compound; space group; system; method; remark; result; observed
Al6As4PSb; Cm, monoclinic; Sn-on-Al substitution (site 5 of 6), 1/12 substitution; GGA-PBE; doubtful; substitution energy E_sub 1.5 eV; -
AuAg9In2; P4/mmm, tetragonal; -; revPBE+D3(BJ); -; electronic density of states near the Fermi level (within about 0.4 eV) 0.278 states/eV per atom; -
SrCaVTaO6; Pmmm, orthorhombic; -; DFT-LDA; -; theoretical band gap 0.0 eV; -
NbWSe3Te; P3m1, trigonal; P-on-Se substitution (site 3 of 3), -1% biaxial strain in the (0001) plane, 1/12 doping; rev-vdW-DF2; -; "a-axis length 3.401 Å; cell length c 13.05 Å; average distance from the dopant site to its 3 nearest neighbors 2.399 Å; lattice volume change on a per-atom basis -1.006 %"; -
Hf2N2O(100); C2/m, monoclinic; d_slab = 17.8 Å; r²SCAN; -; E_vac − E_VBM 5.0 eV; -
Mg2SnSiN4; I-4; -; optB88-vdW; -; theoretical E_g^dir 2.677 eV; -
Sc2InN3(110); I4/mmm, tetragonal; d_slab = 4.5 Å; vdW-DF-cx; -; electron affinity (EA) 3.0 eV; -
TaV3Nb2N6; P-6, hexagonal; -; GGA-PBEsol; -; "D_calc 8.101 g/cm^3; mean nearest-neighbor separation 1.969 Å; a-axis length 5.036 Å; cell length c 5.634 Å; avg. distance from Ta to its 3 NNs 2.109 Å; avg. distance from V to its 3 NNs 1.956 Å"; -
LiPd2Tl; I4/mmm; Cd substituting for Tl, 1 in 8; LAK; doubtful: it includes the strain energy of another functional's geometry; substitution energy E_sub -0.7 eV; -
NbRu2Al; P4/mmm; neutral Ru-on-Nb antisite, 32-atom cell; GGA-PBE; -; "mean outward NN displacement Δr around the defect 0.032 Å; max. displacement of host atoms 0.125 Å"; -
ordered CsAg2Cl2I0.5Br0.5; Pm, monoclinic; -; GGA-PBE; -; electron effective mass m* 0.46 m0; -
Nb3CN2(11-20); P-6m2, hexagonal; d_slab = 9.0 Å; GGA-PBE; -; "mean nearest-neighbor separation 2.151 Å; vertical distance between the film's topmost and bottommost nuclei 7.322 Å; minimum interatomic distance 2.034 Å"; -
zincblende TaC(110); -; d_slab = 10.2 Å; r²SCAN; -; electronic density of states near the Fermi level (within about 0.2 eV) 0.349 states/eV per atom; -
ordered Na0.5Li0.5NbO3; R3, rhombohedral; N-on-O substitution (4-fold site), 1/24 substitution; GGA-PBE; doubtful: it includes the strain energy of another functional's geometry; substitution energy E_sub 4.9 eV; -
ordered W0.5Mo0.5Si2; C2/m, monoclinic; neutral Mo on the W site, 36-atom cell, chemical potentials of the pure elements; GGA-PBEsol; -; defect formation enthalpy ΔH_f -0.5 eV; -
TiSb2; -; (101)-oriented film, ~11 Å thick, outermost Sb replaced by Pb; GGA-PBE; -; work function 3.7 eV; -
Ti2CrN3(010); Immm, orthorhombic; d_slab = 4.2 Å; GGA-PBE; -; "mean nearest-neighbor separation 2.039 Å; vertical distance between the film's topmost and bottommost nuclei 2.443 Å; minimum interatomic distance 2.010 Å"; -
Ta4MnS8; P6_3/mmc, hexagonal; neutral Mn on the Ta site (site 2 of 2), 26-atom cell, chemical potentials of the pure elements; PET-OMat-S (machine-learned potential); -; defect formation enthalpy ΔH_f 2.3 eV; -
ε-InSe; -; -; DFT-LDA; doubtful: it includes the strain energy of another functional's geometry; formation energy from the elements -0.5 eV per atom; InSe (phase not stated): formation enthalpy -28 kcal/mol (298 K)
LiNiAl2; Fm-3m, cubic; neutral Ni vacancy, 32-atom supercell; r²SCAN; -; electronic density of states near the Fermi level (within about 0.4 eV) 0.237 states/eV per atom; -
B33 NiTi; Cmcm, orthorhombic; -; DFT-LDA; -; theoretical band gap 0.0 eV; NiTi (phase not stated): band gap 0 eV (metallic, no gap)
PtPdSi; C2/m, monoclinic; Au-on-Pd substitution, 1/8 substitution; GGA-PBEsol; -; "a-axis length 7.142 Å; lattice parameter b 3.925 Å; cell length c 7.161 Å; average distance from the dopant site to its 10 nearest neighbors 2.714 Å; lattice volume change on a per-atom basis 1.070 %"; -
CuCrHfSe4; P2/m, monoclinic; neutral Se self-interstitial, 28-atom supercell; GGA-PBEsol; doubtful: the moment doesn't fit the electron count, so bands are partly filled on this k-mesh; "cell spin magnetic moment 11.19 μ_B; largest on-site spin moment 2.727 μ_B"; -
ordered W0.5Mo0.5C; P-3m1, trigonal; -; DFT-LDA; -; electronic density of states near the Fermi level (within about 0.4 eV) 0.308 states/eV per atom; -
CdCl2; R-3m, rhombohedral; 2D form, layer count 4; vdW-DF-cx; -; electron effective mass m* 0.38 m0; -
cubic SrF2(111); Fm-3m, cubic; d_slab = 9.9 Å; r²SCAN; -; E_vac − E_VBM 8.1 eV; SrF2 (Fm-3m): ionisation energy 10.96 eV (printed as work function, Fermi energy plus half the gap)
In3Se2S; Cm, monoclinic; -; optB88-vdW; -; electron effective mass m* 0.09 m0; -
BiSb; R3m; (11-20) surface, 11.1 Å film; HSEsol; doubtful: the step to a band edge, which was taken from another method's bands, may not hold here; E_vac − E_VBM 4.5 eV; -
C11b NbSi2; -; -; DFT-LDA; -; "a-axis length 3.239 Å; cell length c 8.151 Å; D_calc 5.790 g/cm^3; mean nearest-neighbor separation 2.657 Å; minimum interatomic distance 2.651 Å"; NbSi2 (hexagonal, P6222): density 5.5 g/cm³
cubic Mg2Sn(111); -; d_slab = 7.8 Å; r²SCAN; -; electron affinity (EA) 2.8 eV; -
Li5Al4(10-10); P-3m1, trigonal; d_slab = 7.7 Å; GGA-PBEsol; -; surface energy 1.0 J/m2; -
cinnabar-type HgTe(10-10); -; d_slab = 10.4 Å; HSE06@PBE; -; theoretical band gap 0.9 eV; bulk HgTe (zincblende, F-43m): band gap 0.0 eV (298 K, zero-gap, direct)